Calculations on the reaction O-Zr(NMe2)3* + H2S → O-Zr(NMe2)2(SH)* + HNMe2 (co-reactant's ligand exchange; following O-H* + Zr(NMe2)4 → O-Zr(NMe2)3* + HNMe2; the grafted Zr is bonded to one O and one OH of the surface) on α-cristobalite SiO2(101) with 4.9 single silanols per nm² (1.63 nm² cell) with transition-state theory on r²SCAN+rVV10 (remark: this method missed its lab check on barriers; the products lie above the transition state; the starting surface has a lower form) yield a log10 of the reaction rate per free site (s⁻¹) from the gas phase at 1 Torr and 200 °C of 4.8, a log10 of the reaction rate per free site (s⁻¹) from the gas phase at 1 Torr and 300 °C of 4.3, a log10 of the reaction rate per free site (s⁻¹) from the gas phase at 1 Torr and 400 °C of 4.0, a common logarithm of the rate coefficient in s⁻¹ for reaction from the adsorbed state at T = 100 °C of 10.0, a common logarithm of the rate coefficient in s⁻¹ for reaction from the adsorbed state at T = 200 °C of 10.4 and a common logarithm of the rate coefficient in s⁻¹ for reaction from the adsorbed state at T = 300 °C of 10.7.